Formula	Symmetry	Case	Functional	Remark	Result
Na$_2$MnSnSe$_4$	I$\bar{4}$, #82	-2.4% uniaxial strain along [001]	PET-OMat-S (machine-learned potential)	doubtful: it relaxed to a cell whose proportions differ from the given one's by over 8%	energy relative to the unstrained structure 0.262 meV per atom; uniaxial stress (tension positive) -0.117 GPa
ZnGa$_2$SnO$_6$	R3, #146	+3% uniaxial strain along [11-20], other dimensions held	DFT-r2SCAN	-	energy relative to the unstrained structure 9.697 meV per atom; uniaxial stress (tension positive) 9.792 GPa
CsLaS$_2$	R$\bar{3}$m, #166	-0.8% biaxial strain in the (11-20) plane	DFT-r2SCAN	-	energy relative to the unstrained structure 1.100 meV per atom; ⟨σ$_∥$⟩ (tension positive) -0.637 GPa
MgZn$_2$O$_3$	I$\bar{4}$m2, #119	-1% biaxial strain in the (110) plane	PET-OMat-S (machine-learned potential)	-	energy relative to the unstrained structure 0.810 meV per atom; ⟨σ$_∥$⟩ (tension positive) -1.100 GPa
NiAgCu$_2$	P2/m, #10	+2% biaxial strain in the (100) plane	EAM (force field)	-	energy relative to the unstrained structure 5.022 meV per atom; ⟨σ$_∥$⟩ (tension positive) 2.887 GPa
vacancy-ordered double perovskite potassium hexachlorostannate	Fm$\bar{3}$m, #225	-2.25% uniaxial strain along [110]	PET-MAD-S 1.6 (machine-learned potential)	-	energy relative to the unstrained structure 1.242 meV per atom; uniaxial stress (tension positive) -0.708 GPa
Th3P4-type U$_3$Sb$_4$	-	+1.6% biaxial strain in the (111) plane	PET-OMat-S+D3(BJ) (machine-learned potential)	-	energy relative to the unstrained structure 4.804 meV per atom; ⟨σ$_∥$⟩ (tension positive) 1.841 GPa
Sc$_4$Pt$_3$Zn	P4/mmm, #123	+0.8% biaxial strain in the (001) plane	DFT-r2SCAN	doubtful	energy relative to the unstrained structure 1.624 meV per atom
Mn$_2$Ge	P6$_3$/mmc, #194	+2.25% biaxial strain in the (0001) plane	CHGNet 0.3.0 (machine-learned potential)	-	energy relative to the unstrained structure 9.478 meV per atom; ⟨σ$_∥$⟩ (tension positive) 5.687 GPa
BaRh$_3$Zn$_2$	P6/mmm, #191	-1.2% biaxial strain in the (0001) plane	DFT-HSE06	-	energy relative to the unstrained structure 3.101 meV per atom; ⟨σ$_∥$⟩ (tension positive) -2.402 GPa
ZrRh4Ga3	R-3m	+2% biaxial strain in the (0001) plane, other dimensions held	PET-MAD-S 1.6 (machine-learned potential)	-	energy relative to the unstrained structure 14.13 meV per atom; ⟨σ$_∥$⟩ (tension positive) 7.359 GPa
GeSb$_4$Se$_7$	P$\bar{3}$m1, #164	+1% uniaxial strain along [1-100]	SCAN+rVV10	-	energy relative to the unstrained structure 0.569 meV per atom; uniaxial stress (tension positive) 0.750 GPa
Ag$_4$Al$_3$	I4mm, #107	+1.2% biaxial strain in the (001) plane	PET-OMAD-S (machine-learned potential)	-	energy relative to the unstrained structure 1.719 meV per atom; ⟨σ$_∥$⟩ (tension positive) 1.380 GPa
Ti$_3$Fe$_2$Pd	P4/mmm, #123	+2% biaxial strain in the (001) plane	EAM (force field)	-	energy relative to the unstrained structure 1.618 meV per atom; ⟨σ$_∥$⟩ (tension positive) 0.993 GPa
Mg$_2$ZrTiO$_6$	R3, #146	+2% biaxial strain in the (11-20) plane	rigid-ion Morse (force field)	-	energy relative to the unstrained structure 9.041 meV per atom; ⟨σ$_∥$⟩ (tension positive) 6.393 GPa
hexalithium uranate	R$\bar{3}$m, #166	+3% biaxial strain in the (0001) plane, other dimensions held	r²SCAN+D4	-	energy relative to the unstrained structure 12.87 meV per atom; ⟨σ$_∥$⟩ (tension positive) 5.716 GPa